DFT results

Crystal; Space group; System; Functional; Theoretical band gap [eV]
La3Pt2CuIn3; P-62m; +3% shear strain between [0001] and [1-100]; GGA-PBEsol; 0.00
VAuF₆; No. 148; +3% uniaxial strain along [0001]; GW (G0W0 from PBEsol); 2.50
SrS3; Aea2; +2.4% biaxial strain in the (001) plane; GLLB-SC; 2.33
Zn₂Os₄HfGe; No. 123; -; vdW-DF2; 0.00
HfSrBaS₄; No. 65; +0.5% biaxial strain in the (001) plane; M08-HX; 3.97
TiPSe; No. 71; -; HSE; 0.00
Ga₄NP₂As; No. 156; -; HSE; 0.00
GaSbO4; P2/c; -; LAK; 2.30
potassium niobate (KNbO₃); No. 221; +1% uniaxial strain along [001]; rSCAN; 1.91
SnHf₃Cd₄O₁₂; No. 2; +1.5% uniaxial strain along [001]; BEEF-vdW; 2.27
SnPdZr₆; No. 143; -; HSEsol; 0.00
C2H8MgN2O4S2; P21/c; -; HSE06+D3; 5.50